First-principles data

ωB97X-D3(BJ) gives gaseous La(OEt)3 (name: triethoxolanthanum) a La partial atomic charge (Hirshfeld) of 1.03 e and a net Hirshfeld charge of each ethoxy ligand of -0.34 e.